Computed values

crystal	symmetry	case	functional	remark	result	measured
tetragonal WO2	I41/amd	-	LDA	-	density of states within about 0.2 eV of the Fermi level 0.264 states/eV per atom; energy relative to the rutile structure 114.8 meV/atom	-
hexagonal Bi2NiV6	P-62m	-	BEEF-vdW	-	density of states within about 0.2 eV of the Fermi level 1.196 states/eV per atom	-
rhombohedral Cu4GeTe5	R-3m	constrained to the Sn4GeTe5 lattice	PBEsol	doubtful	density of states within about 0.2 eV of the Fermi level 0.622 states/eV per atom	-
rhombohedral TiLaP2	R-3m	-	HSE06	-	density of states within about 0.2 eV of the Fermi level 0.417 states/eV per atom; mean Fermi velocity 5.834 10⁵ m/s	-
rhombohedral AuIr3	R-3m	-	SCAN	-	density of states within about 0.2 eV of the Fermi level 0.877 states/eV per atom; mean Fermi velocity 5.435 10⁵ m/s	-
ZrNb2Al4	I4/mmm	-	r²SCAN	-	density of states within about 0.2 eV of the Fermi level 0.300 states/eV per atom	-
monoclinic Ag3Au2Pt4	C2/m	-	r²SCAN	doubtful	density of states within about 0.2 eV of the Fermi level 0.474 states/eV per atom	-
orthorhombic BiAu	Pmma	-	r2SCAN+D3(BJ)	-	density of states within about 0.2 eV of the Fermi level 0.495 states/eV per atom	-
hexagonal GaHgSSe	P63mc	-	vdW-DF-cx	-	density of states within about 0.2 eV of the Fermi level 0.445 states/eV per atom	-
hexagonal Al3Pt2	P63/mmc	3 GPa	WC	-	density of states within about 0.2 eV of the Fermi level 0.406 states/eV per atom	-
orthorhombic Al6W2Ta	C222	-	PBEsol	-	density of states within about 0.2 eV of the Fermi level 0.724 states/eV per atom	-
hexagonal SnTi4SiC2	P-6m2	uniaxial strain ∥ [11-20]: +0.5%	vdW-DF-cx	-	density of states within about 0.2 eV of the Fermi level 0.408 states/eV per atom	-
trigonal MoTiNbS6	P3m1	-	LDA	-	density of states within about 0.2 eV of the Fermi level 0.462 states/eV per atom	-
rhombohedral PdPtIr3	R3m	2.5 GPa	r²SCAN	-	density of states within about 0.2 eV of the Fermi level 1.223 states/eV per atom	-
tetragonal NbCrF6	P4/mmm	NSP calculation	PBEsol	-	density of states within about 0.2 eV of the Fermi level 1.214 states/eV per atom; energy relative to the ferromagnetic start 1672 meV per Cr atom	-
rhombohedral Pd3Co	R-3m	15 GPa	LDA	-	density of states within about 0.2 eV of the Fermi level 1.069 states/eV per atom; mean Fermi velocity 3.657 10⁵ m/s; spin polarisation near the Fermi level -36.00 %; largest spin moment on one atom 1.928 μB; orbital moment of the most magnetic element 0.106 μB	Pd3Co (phase not stated) at ambient pressure: ordered moment 1.92 μB (for Co, neutron diffraction)